First-principles data

Y6Ga6Se2S (C2/m) by BEEF-vdW (remark: doubtful: it includes the strain energy of another functional's geometry) => Y2Ga2Se–Y2Ga2S mixing energy (R-3m endmembers as reference) 3.154 meV per atom